Q: What does r²SCAN ΔSCF on r²SCAN+rVV10 geometries give for a surface Mo atom (bonded to 10 Mo, and to Cl of the adsorbate; level with the adsorbate-free surface's top heavy atom; one of 8 alike) beside reacted WCl5 (split into ClW (on Mo) and 4 × Cl (on Mo)) on pristine Mo(110) (surface coverage 0.89 nm⁻²) (remark: its lab check passed, but had no case like this; other products may be lower)?
A: The Mo 3d5/2 core-electron binding energy (CEBE) from E$_F$ on a scale anchored to one measured line is 227.62 eV, the Mo 3d5/2 CLS relative to the substrate component is -0.27 eV, the Mo 3d5/2 initial-state shift vs. the substrate line is -0.16 eV and the Mo 3d5/2 XPS shift due to final-state effects, measured from the substrate's own peak is -0.11 eV.